{"formula": "hexagonal CeNi2Al", "sg": "P6_3/mmc", "xc": "r2SCAN meta-GGA", "heat of formation [eV atom⁻¹]": -0.49}
{"formula": "orthorhombic CeVO4F", "sg": "Pnma", "xc": "r²SCAN+U", "heat of formation [eV atom⁻¹]": -3.12}
{"formula": "tetragonal Sc11Ge10", "sg": "I4/mmm", "xc": "r2SCAN meta-GGA", "heat of formation [eV atom⁻¹]": -0.89}
{"formula": "monoclinic PbHg2O4", "sg": "C2/m", "xc": "r2SCAN meta-GGA", "heat of formation [eV atom⁻¹]": -0.62}
{"formula": "orthorhombic WSeS", "sg": "Pnma", "xc": "r²SCAN+rVV10", "heat of formation [eV atom⁻¹]": -0.76}
{"formula": "Ca2ZnAsN", "sg": "P21/m", "xc": "r²SCAN+rVV10", "heat of formation [eV atom⁻¹]": -1.07}
{"formula": "monoclinic Rb4Fe2O5", "sg": "C2/c", "xc": "r²SCAN+U", "heat of formation [eV atom⁻¹]": -1.66}
{"formula": "Sc3SbTe3", "sg": "Pm-3m", "xc": "r2SCAN meta-GGA", "heat of formation [eV atom⁻¹]": -1.24}
{"formula": "MgPt2Ge", "sg": "Pnma", "xc": "r²SCAN+rVV10", "heat of formation [eV atom⁻¹]": -0.58}
{"formula": "perovskite CaSnO3", "xc": "r²SCANh", "heat of formation [eV atom⁻¹]": -2.50}
{"formula": "rhombohedral KTbS2", "sg": "R-3m", "xc": "r2SCAN meta-GGA", "heat of formation [eV atom⁻¹]": -2.19}
{"formula": "Cd3I2", "sg": "C2/m", "xc": "r²SCAN+D4", "heat of formation [eV atom⁻¹]": -0.33}